Computed values

With harmonic transition-state theory on r²SCAN+rVV10//rev-vdW-DF2, we obtain for the reaction CH3CHCH2* → CH2CHCH2* + H* on Al/Cu-terminated θ-CuAl2(101) (remark: the same calculation in rev-vdW-DF2 missed its lab check on barriers) a log10 of the forward rate constant in s⁻¹ (200 °C) of 8.3, a log10 of the forward rate constant in s⁻¹ (300 °C) of 9.3, a log10 of the forward rate constant in s⁻¹ (400 °C) of 9.9 and a log10 of the reaction probability per collision from the gas (300 °C) of -4.0.
With PBE0-D4//rev-vdW-DF2, we obtain for solid Ti(C9H27Si4)(NMe2)3 (C9H27Si4 has SMILES C[Si](C)(C)[Si-]([Si](C)(C)C)[Si](C)(C)C) (molecular solid in R3c, primitive cell of 2 formula units, assumed to pack like the corresponding hafnium compound) (remark: the same calculation in rev-vdW-DF2 missed its lab check on differences between like compounds) a static sublimation energy (no vibrations) of 112.3 kJ/mol, a sublimation enthalpy at 298 K of 108.9 kJ/mol and a D4 dispersion part of the static sublimation energy of 130.0 kJ/mol.